Simulation summary

| Compound | Symmetry | Case | Functional | Remark | Result |
|---|---|---|---|---|---|
| ZnO | - | v<sub>Zn</sub>-mediated Ga<sub>Zn</sub> diffusion, wurtzite, q = -1 | r²SCAN | this method missed its lab check | migration energy barrier E<sub>m</sub> within the (0 0 1) plane 1.45 eV |
| La<sub>2</sub>O<sub>3</sub> | P-3m1 | Au<sub>i</sub> migration, hexagonal, q = +1 | HSE | - | 2D migration barrier in the (0 0 1) plane 0.53 eV |